compound  space group  case  functional  remark  specific surface energy [J m⁻²]
tetragonal ZrGeO$_4$  No. 141  (110)-oriented surface, thickness t = 9.5 Å  HSE06  -  1.13
InGa3AlSb5  Cm  (010) surface, 4.4 Å film  HSE06  -  0.42
rhombohedral Ti$_2$Au$_2$C  No. 166  (10$\bar{1}$1)-oriented surface, thickness t = 5.2 Å  AM05  doubtful: it includes the strain energy of another functional's geometry  1.94
tetragonal LaY$_2$Cu  No. 123  (110)-oriented surface, thickness t = 4.9 Å  MACE-MPA-0 (machine-learned potential)  -  0.71
scheelite-type CsTcO$_4$  -  (001)-oriented surface, thickness t = 13.9 Å  AM05  doubtful: it includes the strain energy of another functional's geometry  0.13
orthorhombic PdAu$_4$Al  No. 38  (010)-oriented surface, thickness t = 8.0 Å  N12  doubtful: it includes the strain energy of another functional's geometry  1.09
trigonal Ca$_6$Sn$_2$O  No. 164  (10$\bar{1}$0)-oriented surface, thickness t = 11.9 Å  HSE06  doubtful: it includes the strain energy of another functional's geometry  0.82
KNO2  P21/c  (001) surface, 13.4 Å film  HSE06  -  0.10
Li2IrSi3  P63/mmc  (10-10) surface, 8.6 Å film  vdW-DF2  doubtful: it includes the strain energy of another functional's geometry  0.75
rhombohedral Sc$_5$C  No. 166  (11$\bar{2}$0)-oriented surface, thickness t = 8.1 Å  r2SCAN  -  1.56
LiNbO3-type LiUO$_3$  -  (11$\bar{2}$0)-oriented surface, thickness t = 10.8 Å  CHGNet 0.3.0 (machine-learned potential)  -  0.74
monoclinic ordered Mg$_{0.25}$Zn$_{0.75}$Se$_{0.25}$Te$_{0.75}$  No. 8  (010)-oriented surface, thickness t = 8.5 Å  BEEF-vdW  doubtful: it includes the strain energy of another functional's geometry  0.25